Calculated properties

Hg2 S1 Te1 [I-42d, #122] (temperature: 300, doping: 20) was studied in r2SCAN, where its p-type conductivity mass at room temperature and a doping level of 10²⁰ cm⁻³ equals 0.74 m_0, its Fermi surface complexity factor at room temperature for a hole concentration of 10²⁰ cm⁻³ equals 1.4, its p-type PF_max (best axis, 300 K, τ = 10 fs) equals 5.2 μW/(cm K²) and its two-signed Seebeck coefficient at room temperature equals -71 μV/K.